First-principles data

DFT (PBEsol) gives TiVC (R3m, no. 160) a V/N of 11.7 Å³ per atom. N12-SX predicts that the (1 0 0) Sr2TeH2 surface (I4/mmm, no. 139) (d_slab = 8.2 Å) has a calculated minimum vertical band gap of 1.255 eV. hybrid DFT (HSE06) gives a neutral As_Zn center in CaZnAsH (R-3m, no. 166) (56-atom cell, chemical potentials of the pure elements) (remark: doubtful: it includes the strain energy of another functional's geometry) an E_f of 2.43 eV. r2SCAN-L gives a Cd_Pd center in La2PdAgSb4 (P-4m2, no. 115) (1 in every 4 substituted) (remark: doubtful: it includes the strain energy of another functional's geometry) a substitution energy of 0.17 eV. DD-RSH-CAM predicts that a neutral Vac_Cs center in Cs2PbCl2At2 (I4/mmm, no. 139) (supercell size: 35 atoms) has a highest spin magnetic moment among all atomic sites of 0.111 μ_B. DFT-LDA predicts that a Zr_Ti center in Ti2Ni2Ag (P4/mbm, no. 127) (1 in every 12 substituted) has a density of states within about 0.4 eV of the Fermi energy of 0.890 states/eV per atom. hybrid DFT (HSE06) gives a Pt_Cu center (site 2 of 2) in SrCu (P6_3/mmc, no. 194) (1 in every 16 substituted) (remark: doubtful) a substitution energy of -1.73 eV. hybrid DFT (HSE06) gives the (0 0 1) Ti5O2 surface (C2/c, no. 15) (d_slab = 10.7 Å) a density of states within about 0.2 eV of the Fermi energy of 0.399 states/eV per atom. optB88-vdW predicts that ordered Sr1.5Ca0.5Zn (P4/mmm, no. 123) has a ΔHf of -0.15 eV/atom. hybrid DFT (HSE06) predicts that a neutral Ar_i center in Y2Pd5Si2 (P4/mmm, no. 123) (36-atom cell, chemical potentials of the pure elements) (remark: doubtful: it includes the strain energy of another functional's geometry) has an E_f of 7.96 eV. r2SCAN-L predicts that a neutral Va_Rh center in V2RhC (P6_3/mmc, no. 194) (32-atom cell, chemical potentials of the pure elements) (remark: doubtful: it includes the strain energy of another functional's geometry) has an E_f of 2.66 eV. HSE12s predicts that a Pt_Ag center (site 1 of 3) in Sc6IrAg5 (Immm, no. 71) (1 in every 10 substituted) has a density of states within about 0.4 eV of the Fermi energy of 0.535 states/eV per atom. optB88-vdW predicts that TiNbNi (Ima2) (remark: doubtful: it includes the strain energy of another functional's geometry) has a ΔHf of -0.25 eV/atom. SevenNet-l3i5 (machine-learned potential) predicts that a Mn_Rh center (4-fold site) in La2Rh3CuAl4 (P-4m2, no. 115) (1 in every 12 substituted) has a substitution energy of 1.91 eV. hybrid DFT (HSE06) predicts that an As_S center (site 1 of 2) in ordered CdS0.6Se0.4 (Cm, no. 8) (1 in every 9 substituted) has a calculated maximum bandgap in the neighbourhood of the Fermi energy of 1.337 eV and a calculated energy gap between occupied and unoccupied states of 0.000 eV. DFT (r2SCAN) gives a neutral Ni_Pd center (next to 4 Co, 5 Ni and 3 Pd) in Co2Pd3Ni3 (Cm, no. 8) (supercell size: 24 atoms) an average outward relaxation of the first-neighbor shell around the defect of -0.047 Å and a largest host-atom relaxation distance of 0.087 Å.